{"formula": "the aqueous conversion of [Ti(OH)4(H2O)2] (distorted octahedral, singlet) to [Ti(OH)4(H2O)] (trigonal bipyramidal, singlet)", "case": "balanced by liquid water", "xc": "PBE0-D3(BJ)/SMD//B3LYP-D4 with no outer waters", "remark": "not checked against measurements", "change in standard Gibbs free energy at 25 °C [kJ/mol]": -18.9}
{"formula": "perovskite CaTiO3 with 1 Nb for Ti and 1 N for O in 8 formula units", "case": "lowest arrangement found, stress-free, space group P1", "xc": "r²SCAN+rVV10", "remark": "not checked against measurements", "largest oxygen shift from the ideal position [angstrom]": 0.51, "largest nitrogen shift from the ideal position [angstrom]": 0.44}